{"formula": "HCHO on the (110) surface of molybdenum precovered with 10.7 oxygen atoms per nm²", "case": "1.12 nm² of surface per periodic cell", "xc": "rev-vdW-DF2", "remark": "the layer has a lower arrangement that the search missed", "net adsorbate charge (Bader partitioning of the electron density) [e]": -0.79, "adsorption-induced work function shift Δφ [eV]": -0.02, "harmonic ν_max of the adsorbate [1/cm]": 2955}
{"formula": "gallium(III) arsenide", "case": "N–H defect pair (N(As)–H(i)), charge 0, spin 1/2, about C3v symmetry, nucleus: As with 4 Ga at 2.45 to 2.48 Å, 8.4 Å from the atom with the most spin, mean of 6 alike", "xc": "PBEsol on HSE06 geometries", "remark": "the isotropic part lacks core polarization; in a test radical the isotropic part was over 25% off the all-electron value", "⁷⁵As isotropic hyperfine coupling constant a_iso [MHz]": 8.31, "b(⁷⁵As) (anisotropic hf term, A∥ = a + 2b) [MHz]": 0.45}
{"formula": "a 6-layer stack of WS2 in AbA BcB AbA BcB CaC BcB stacking", "case": "sites lettered from the bottom, anions in capitals", "xc": "HSE06 on r2SCAN+rVV10 geometries", "remark": "not checked against measurements", "calculated band gap [eV]": 1.7}
{"formula": "o-hafnium dioxide", "sg": "Pca21", "case": "Al–N defect pair (AlHf–NO), charge -1, spin 1/2, on the O site with 3 Hf at a mean 2.10 Å, about C1 symmetry, nucleus: O with 3 Hf at 2.02 to 2.10 Å, 2.9 Å from the atom with the most spin", "xc": "DD-PBE0 on HSE06 geometries", "remark": "the electron may be partly the host's own; the sign means little, as η is near 1", "¹⁷O quadrupole coupling constant [MHz]": -0.97}
{"formula": "aluminium nitride", "case": "Li–Ti defect pair (LiAl–TiAl), charge -2, spin 1/2, about Cs symmetry, nucleus: Al with 4 N at 1.85 to 1.90 Å, 3.21 Å from the atom with the most spin, mean of 2 alike", "xc": "PBEsol on HSE06 geometries", "remark": "the isotropic part lacks core polarization", "²⁷Al isotropic hyperfine coupling constant [MHz]": 11.1, "²⁷Al anisotropic hyperfine constant b (A∥ = a + 2b) [MHz]": 0.93}
{"formula": "amorphous In-Ga-Zn-O (In:Ga:Zn = 1:1:4)", "case": "O atom (neighbours Ga at 1.84 Å (which has 4 O), Ga at 1.92 Å (3 O), Zn at 1.98 Å (5 O); 2.86 Å from the defect) at an O vacancy holding one H (charge -1; as H on metal; the missing O was bonded to 1 Ga and 2 Zn; nearest metals Ga at 1.6 Å, Zn at 1.7 Å, Zn at 2.3 Å, Zn at 3.1 Å and Zn at 3.2 Å)", "xc": "DFT (r2SCAN)", "remark": "such values missed their lab check; a learned potential made the glass; metals trap two of the electrons, and in HSE06 such forms are almost never as stable as charge +1", "electric quadrupole coupling constant C_Q of the O-17 nucleus [MHz]": 4.71, "asymmetry parameter of the nuclear quadrupole interaction": 0.75}
{"formula": "amorphous In-Ga-Zn-O (In:Ga:Zn = 2:3:1)", "case": "O atom (bonded to 3 Ga; 3.82 Å from the defect) at an O vacancy (charge +2; the missing O was bonded to 1 In, 1 Ga and 1 Zn; nearest metals Zn at 2.3 Å, In at 2.4 Å, Ga at 2.6 Å, In at 3.0 Å and In at 3.2 Å)", "xc": "HSE06 on r2SCAN geometries", "remark": "such values missed their lab check; a learned potential made the glass; includes a lasting rearrangement of the glass", "electric quadrupole coupling constant C_Q of the O-17 nucleus [MHz]": 5.14}
{"formula": "α-aluminium oxide", "sg": "R-3c", "case": "substitutional Cr impurity at the Al site (CrAl), charge -1, spin 2, about C1 symmetry, nucleus: O with 3 Al at 1.81 to 1.93 Å and 1 Cr at 2.17 Å, 2.17 Å from the atom with the most spin", "xc": "PBEsol on HSE06 geometries", "isotropic part of the ¹⁷O hyperfine tensor [MHz]": -9.48, "axial component of the ¹⁷O hyperfine tensor, (A∥ − A_iso)/2 [MHz]": -0.95, "¹⁷O quadrupole coupling constant [MHz]": 2.36, "spin density integrated over the atom's Voronoi cell [electrons]": 0.050}